GaIn2PSb2 (Imm2), shear strain of +3.6% between the [100] and [001] directions
functional: DFT-PBE
strain energy per atom: 3.943 meV atom⁻¹
shearing stress: 1.146 GPa

BiCrMoSb3 (Pm), uniaxially strained by +2.4% along [100], zero transverse strain
functional: MACE-MPA-0 (machine-learned potential)
strain energy per atom: 4.708 meV atom⁻¹
tension-positive uniaxial stress: 2.558 GPa

Cu3Ni2 (C2/m), +2.4% isotropic strain within the (001) plane
functional: DFT-PBE
strain energy per atom: 8.142 meV atom⁻¹
avg. in-plane stress (+ = tension): 4.538 GPa

Al3C3Ti (P6_3/mmc), ε_biax = +2% in the (0001) plane, all other strains zero
functional: MACE-MPA-0 (machine-learned potential)
strain energy per atom: 14.10 meV atom⁻¹
avg. in-plane stress (+ = tension): 9.596 GPa

Ni3PdSi4 (Pm), -1.2% uniaxial deformation along [001]
functional: GFN1-xTB (tight binding)
remark: doubtful: it relaxed to a cell whose proportions differ from the given one's by over 8%
strain energy per atom: 0.321 meV atom⁻¹
tension-positive uniaxial stress: -0.712 GPa

grattarolaite (Fe3O7P), -2.25% isotropic strain within the (0001) plane
functional: PET-OMat-S (machine-learned potential)
remark: not the ground state
strain energy per atom: 6.366 meV atom⁻¹
avg. in-plane stress (+ = tension): -3.742 GPa

ordered PbS0.5Se0.5, atomically thin sheet, in-plane strain: -0.75%, biaxial
functional: DFT-PBEsol
strain energy per atom: 1.403 meV atom⁻¹
mean in-plane stress (σ_xx + σ_yy)/2 (negative in compression): -0.659 N/m

Mo5W2 (C2/m), -1% uniaxial deformation along [001]
functional: EAM (force field)
strain energy per atom: 1.763 meV atom⁻¹
tension-positive uniaxial stress: -3.582 GPa